Calculated properties

Formula; Space group; Case; Functional; Remark; ν_res for phonon scattering [THz]
4H-SiC; P63mc; Sn on C's site, 4H polytype, hexagonal (h) C site, charge +1, 1 unpaired electron; HSE06 (partly with r²SCAN force constants) + T-matrix; "not checked against measurements; the defect's scattering is probably a little low; a weak resonance can come from the cell's size; leaves out scattering by the defect's spin or reorientation; rough, as its electronic state depends on the k-points"; 3.5
C; Fd-3m; interstitial As, charge +2, 1 unpaired electron; HSE06 (partly with r²SCAN force constants) + T-matrix; "not checked against measurements; leaves out scattering by the defect's spin or reorientation; from a small supercell, whose images affect the defect strongly"; 6.5